Task: estimate the one-shot HSE06 on r2SCAN+rVV10 orbitals and geometries result for a free-standing (010) slab of polar orthorhombic (Pca21) Hf0.5Zr0.5O2 with 3 cation layers (polar axis c, Hf and Zr in alternate planes, bare) (remark: not checked against measurements; it may have no barrier to the lower form; only metastable; the k-mesh can miss a band edge).
Answer: electron affinity of the surface with the lower vacuum level 2.81 eV